[DFT-r2SCAN] gallium(III) nitride, Au(Ga), dopant: Au, 5.56%: calculated largest eigenvalue gap in the neighborhood of the Fermi level = 1.042 eV, calculated HOMO-LUMO gap = 0.000 eV [observed: undoped GaN (P63mc): band gap 3.39 eV (300 K)]
[DD-PBE0] Mn2RaO3 (No. 12), F(i)×, 36-atom supercell: calculated largest eigenvalue gap in the neighborhood of the Fermi level = 2.157 eV, calculated HOMO-LUMO gap = 2.157 eV, net magnetic moment of the simulation cell (spin only) = 1 Bohr magnetons, largest on-site spin moment = 4.235 Bohr magnetons
[mBJ] Pt5Ta4Ge5 (No. 1), Sn(Ge) (9-fold site), on 1 of 10 sublattice sites: calculated largest eigenvalue gap in the neighborhood of the Fermi level = 1.163 eV, calculated HOMO-LUMO gap = 1.163 eV
[B1WC] Ti3SiO8 (No. 8), V(Ti)× (5-fold site), 36-atom supercell (remark: doubtful: the moment doesn't fit the electron count, so bands are partly filled on this k-mesh): calculated largest eigenvalue gap in the neighborhood of the Fermi level = 1.883 eV, calculated HOMO-LUMO gap = 0.000 eV, net magnetic moment of the simulation cell (spin only) = 3 Bohr magnetons, largest on-site spin moment = 1.289 Bohr magnetons
[DFT-HSE06] SrAl4O7 (C2/c), Hf substituting for Sr, 1 in 4: calculated largest eigenvalue gap in the neighborhood of the Fermi level = 4.135 eV, calculated HOMO-LUMO gap = 0.000 eV [observed: SrAl4O7 (C2/c): optical gap 5.11 eV (powder, doped with 15% Dy3+, combustion synthesis, UV absorption)]
[mBJ] RuYKH6 (No. 216), H(i)×, 36-atom supercell: calculated largest eigenvalue gap in the neighborhood of the Fermi level = 2.448 eV, calculated HOMO-LUMO gap = 0.000 eV
[WC] ordered Ge0.25Si0.75 (No. 157): calculated largest eigenvalue gap in the neighborhood of the Fermi level = 0.315 eV, calculated HOMO-LUMO gap = 0.315 eV
[DFT-HSE06] 8H-SiC (P63mc), Fe substituting for Si (site 1 of 4), 12.5% Fe: calculated largest eigenvalue gap in the neighborhood of the Fermi level = 1.004 eV, calculated HOMO-LUMO gap = 1.004 eV [observed: undoped SiC (8H, P63mc): band gap 2.86 eV (indirect, exciton gap)]